Calculated properties

r2SCAN meta-GGA predicts that LaPt (Pnma) has a colour CIELAB (L*) of 73, a colour CIELAB (a*) of -4, a colour CIELAB (b*) of -2 and a colour CIELAB (C*) of 4.

r2SCAN meta-GGA gives LaNiZnGa2 (#44) a colour CIELAB (L*) of 76, a colour CIELAB (a*) of 3, a colour CIELAB (b*) of -1 and a colour CIELAB (C*) of 3.

r²SCAN+rVV10 predicts that Y8InS4 (I4/m) has a colour CIELAB (L*) of 71, a colour CIELAB (a*) of -1, a colour CIELAB (b*) of 4 and a colour CIELAB (C*) of 4.

r2SCAN meta-GGA gives Pd5AuSn4 (#71) a colour CIELAB (L*) of 82, a colour CIELAB (a*) of 0.00, a colour CIELAB (b*) of 8 and a colour CIELAB (C*) of 8.